formula & case & method & remark & log10 of the number of barrier crossings per second per free site from the gas at 1 Torr and 100 °C & log10 of the number of barrier crossings per second per free site from the gas at 1 Torr and 200 °C & log10 of the number of barrier crossings per second per free site from the gas at 1 Torr and 300 °C & log10 of the number of barrier crossings per second per free site from the gas at 1 Torr and 400 °C & log10 surface reaction rate constant (s⁻¹, from the adsorbed state, 100 °C) & log10 surface reaction rate constant (s⁻¹, from the adsorbed state, 200 °C) \\
\hline
α-cristobalite SiO2(101) with a single-silanol density of 4.9 nm⁻² & reaction O-GaMe2* + AcOH → O-GaMe(OAc)* + CH4 (co-reactant's ligand exchange; following O-H* + GaMe3 → O-GaMe2* + CH4; the grafted Ga is bonded to one O and one OH of the surface), 1.63 nm² cell & transition-state theory on RPBE//r²SCAN+rVV10 & r2SCAN+rVV10 missed its lab check on barriers & -4.3 & -3.4 & -2.7 & -2.2 & 3.0 & 5.0 \\